| Formula | Symmetry | Case | Functional | Remark | Result |
|---|---|---|---|---|---|
| TiSnSe4 | P-3m1, trigonal | - | MS-PBEl | doubtful: it includes the strain energy of another functional's geometry | ΔHf -0.69 eV per atom |
| CrW3Sb8 | P422 | - | SCAN | not the ground state | density of states N(E) averaged over approximately EF ± 0.4 eV 0.616 states/eV per atom; spin polarisation of the electronic states near the Fermi level -4.75 %; highest spin magnetic moment among all atomic sites 3.461 Bohr magnetons |
| Ca6Al2C | C2/m, monoclinic | on the lattice of Ca6Al2O | HSE12s | - | density of states N(E) averaged over approximately EF ± 0.2 eV 0.892 states/eV per atom |
| AuGaSSe | I212121, orthorhombic | - | HSE06 | - | V/N 22.8 Å3/atom |